Calculated properties

crystal, symmetry, case, functional, result
Al2O3, -, "Al primary knock-on atom (PKA), corundum structure, PKA coordinated by 6 O, 190-atom supercell, T = 0 K, recoil direction about 3° from [10-10] and 37° from the direction to a bonded neighbor, impact parameter 0.6 Å with the Al atom 2.7 Å ahead, single trajectory at a PKA energy of 88.7 eV", r2SCAN molecular dynamics, recoil atom displacement after 3.13 fs 0.78 Å; recoil atom displacement after 4.98 fs 1.20 Å; recoil atom displacement after 7.53 fs 1.70 Å; recoil atom displacement after 10.54 fs 2.14 Å; recoil atom displacement after 16.41 fs 2.56 Å; recoil atom displacement after 24.19 fs 2.67 Å
O2Si, -, "O primary knock-on atom (PKA), α-quartz prototype, PKA CN = 2 (Si), N = 180 atoms, T = 0 K, v0 along [0.45 0.55 -1 -0.62], 48° to a PKA→neighbor bond, impact parameter b = 0.6 Å for O 4.5 Å downrange, E_PKA = 22.6 eV, single run", r2SCAN molecular dynamics, recoil atom displacement after 27.67 fs 2.90 Å; recoil atom displacement after 42.5 fs 3.70 Å; recoil atom displacement after 63.74 fs 4.28 Å; recoil atom displacement after 94.48 fs 4.98 Å; recoil atom displacement after 140.4 fs 5.04 Å; recoil atom displacement after 210.45 fs 4.80 Å
GeSi, "F-43m, no. 216", "Si primary knock-on atom (PKA), 144-atom simulation box at 0 K, individual trajectory at recoil energy 10.9 eV, 4 bonded Ge neighbours, impulse along [0.34 0.92 -1] at 49° to the direction towards one of them, Si atom 3.8 Å forward along the recoil axis and 1.0 Å off it", r2SCAN molecular dynamics, recoil atom displacement after 3.92 fs 0.34 Å; recoil atom displacement after 5.26 fs 0.45 Å; recoil atom displacement after 8.03 fs 0.67 Å; recoil atom displacement after 10.97 fs 0.89 Å; recoil atom displacement after 17.36 fs 1.33 Å; recoil atom displacement after 25.86 fs 1.86 Å
Si, "Fd-3m, no. 227", "Si primary knock-on atom (PKA), PKA coordinated by 4 Si, 144-atom supercell, 0 K, recoil direction [1 0.47 0.85], 16° from the direction to a bonded neighbor, impact parameter 0.7 Å with the Si atom 2.3 Å ahead, single trajectory, PKA energy 14.3 eV", r2SCAN molecular dynamics, recoil atom displacement after 37.02 fs 1.34 Å; recoil atom displacement after 54.63 fs 1.53 Å; recoil atom displacement after 86.34 fs 1.70 Å